With r2SCAN+D3(BJ), we obtain for HfTiPt2Se8 (space group C2) an electron effective mass of 0.43 m_e.
Calculations on the (11-20) surface of In2GaPSb2 (space group P3m1) (8.7 Å film) with DFT-PBEsol yield an ionisation energy of 4.7 eV.